DFT results

Formula  Symmetry  Theory  Energy of formation [eV per atom]
cubic Au₂MnIn  Fm-3m, cubic  PBE  -0.08
ZrOTe  P4/nmm  r2SCAN+rVV10  -2.41